According to EV93, Au2In3 [P-3m1, no. 164] has an electronic DOS in a window of about ±0.4 eV centered on the Fermi energy of 0.358 states/eV per atom.
According to MS-PBEl, Al2SnBi2 [I4/mmm] (remark: doubtful: it includes the strain energy of another functional's geometry) has a formation energy per atom of 0.19 eV/atom.